Ba<sub>2</sub>Ta<sub>2</sub>O<sub>7</sub> in Immm | r²SCAN | incompressibility 122 GPa
Ti<sub>4</sub>Pt<sub>4</sub>Ge<sub>3</sub>Sb in P-43m | r²SCAN (remark: the magnetic order is undecided) | magnetization M 0.08 μ_B/atom
ZrWC<sub>2</sub> in R-3m, (10-14) surface plane | the study of adsorption in HSE06 (starting from r²SCAN's structures) | H adsorption energy (HSE06) -0.13 eV | N adsorption energy (HSE06) -0.39 eV | HSE06 adsorption energy of H relative to that of N 0.26 eV
Sr<sub>2</sub>Pd<sub>2</sub>Sb in Immm | r²SCAN | E<sub>form</sub> -0.88 eV/atom
Ca<sub>2</sub>NiIrO<sub>6</sub> in P2<sub>1</sub>/c | r²SCAN+U | E<sub>form</sub> -2.03 eV/atom
Hf<sub>3</sub>SnO<sub>8</sub> in P2, (111) surface plane | r²SCAN | surface energy 1.46 J m-2
Ni<sub>6</sub>Si<sub>2</sub>B in P-62m, (20-21) surface plane, without spin polarization | r²SCAN | surface energy 2.21 J m-2
YbAl<sub>2</sub>O<sub>4</sub> in P2<sub>1</sub> | HSE | theoretical minimum vertical gap between the valence and conduction bands 1.67 eV | theoretical E<sub>g</sub>^SOC 1.07 eV | ρ<sub>calc</sub> 5.26 g/cm³